Relaxed structures from a DFT study of a free-standing (001) film of 2 cation layers cut from tetragonal (P42/nmc) ZrO2; indexed on a 3.6 × 3.6 × 5.2 Å cell, with 2 H2O taken up on each face per 26 Å² cell

They can include metastable forms, forms that only their symmetry keeps from distorting, and reference structures, such as a clean host or a free molecule. Many lattices were held, and may come from another functional. Learned potentials proposed many of the starting structures, and made any amorphous part.

A film (8 H, 12 O and 4 Zr atoms), relaxed in r2SCAN+rVV10:
24
Lattice="5.0837 0 0 0 5.0837 0 0 0 20.7" pbc="T T F"
H 4.069 0.897 6.992
H 0.999 4.206 6.991
H 1.671 1.563 7.177
H 3.428 3.509 7.178
O 3.497 1.469 7.515
O 1.574 3.621 7.498
O 1.022 1.078 7.723
O 4.044 4.01 7.748
Zr 0.006 2.547 8.814
Zr 2.521 5.06 8.939
O 3.956 1.288 10.003
O 1.066 3.855 9.988
O 1.395 1.268 10.298
O 3.641 3.86 10.367
Zr 5.06 0.061 11.4
Zr 2.576 2.456 11.489
O 3.482 0.932 12.454
O 1.687 4.188 12.485
H 2.398 4.899 12.505
O 0.89 1.679 12.799
O 4.292 3.453 12.891
H 5.02 2.698 13.05
H 1.281 1.262 13.573
H 3.993 3.861 13.709

A film (8 H, 12 O and 4 Zr atoms), relaxed in r2SCAN+rVV10:
24
Lattice="5.0837 0 0 0 5.0837 0 0 0 20.9" pbc="T T F"
H 1.228 3.942 6.985
H 3.677 3.927 7.2
H 2.634 2.276 7.681
O 1.644 3.566 7.764
H 0.131 0.323 7.877
O 3.334 1.673 8.02
O 4.148 4.207 7.993
O 0.844 0.977 8.075
Zr 5.033 2.571 9.102
Zr 2.492 0.046 9.192
O 1.019 3.941 10.191
O 4.015 1.234 10.342
O 1.432 1.337 10.571
O 3.622 3.797 10.561
Zr 0.022 0.02 11.657
Zr 2.663 2.394 11.793
O 1.752 4.13 12.725
O 3.533 0.863 12.775
H 2.459 4.847 12.776
O 0.945 1.622 13.078
O 4.378 3.394 13.107
H 0.037 2.619 13.28
H 1.298 1.208 13.871
H 4.083 3.825 13.915

A film (8 H, 12 O and 4 Zr atoms), relaxed in r2SCAN+rVV10:
24
Lattice="5.0837 0 0 0 5.0837 0 0 0 20.9" pbc="T T F"
H 1.312 3.856 6.981
H 1.372 1.233 7.167
H 4.805 0.152 7.673
O 0.968 4.247 7.788
H 2.784 2.736 7.863
O 4.168 0.852 7.962
O 1.623 1.675 7.984
O 3.462 3.441 8.041
Zr 5.028 2.535 9.081
Zr 2.596 0.008 9.175
O 1.289 3.636 10.222
O 3.735 1.507 10.31
O 1.24 1.125 10.49
O 3.81 3.997 10.569
Zr 2.452 2.556 11.636
Zr 0.072 5.062 11.726
O 1.595 4.158 12.684
H 2.723 0.131 12.775
O 3.439 0.837 12.765
O 0.868 1.665 13.015
O 4.151 3.327 13.1
H 4.907 2.612 13.266
H 1.284 1.266 13.786
H 3.762 3.648 13.919

A film (8 H, 12 O and 4 Zr atoms), relaxed in r2SCAN+rVV10:
24
Lattice="5.0837 0 0 0 5.0837 0 0 0 21" pbc="T T F"
H 1.16 3.826 6.999
H 1.333 1.316 7.214
H 4.864 0.177 7.769
H 2.784 2.751 7.932
O 0.922 4.182 7.859
O 4.228 0.898 8.018
O 1.645 1.647 8.061
O 3.465 3.449 8.112
Zr 2.594 0.002 9.153
Zr 5.035 2.532 9.232
O 3.589 1.378 10.35
O 1.417 3.771 10.281
O 1.112 1.259 10.575
O 3.933 3.884 10.627
Zr 2.482 2.578 11.698
Zr 0.068 5.068 11.798
O 4.232 1.689 12.812
H 4.938 2.406 12.833
O 0.922 3.521 12.754
O 1.745 0.956 13.089
O 3.411 4.26 13.178
H 2.682 5.024 13.331
H 1.382 1.386 13.869
H 3.744 3.89 14.001

A film (8 H, 12 O and 4 Zr atoms), relaxed in r2SCAN+rVV10:
24
Lattice="5.0837 0 0 0 5.0837 0 0 0 21" pbc="T T F"
H 3.725 1.11 6.978
H 1.534 3.971 7.048
H 0.055 0.402 7.345
O 4.623 1.271 7.292
O 1.05 4.306 7.81
O 1.871 1.7 8.189
H 2.532 2.435 8.203
O 3.634 3.719 8.28
Zr 0.059 2.67 9.075
Zr 2.557 5.045 9.326
O 3.852 1.405 10.075
O 1.308 3.724 10.319
O 1.295 1.181 10.703
O 3.881 3.934 10.909
Zr 2.58 2.485 11.671
Zr 0.098 0.09 11.947
O 3.666 1.154 12.709
O 1.913 4.218 12.829
H 2.569 4.959 12.81
O 1.085 1.736 13.211
H 0.091 2.905 13.665
O 4.654 3.774 13.714
H 1.581 1.411 13.968
H 3.755 3.612 14.022
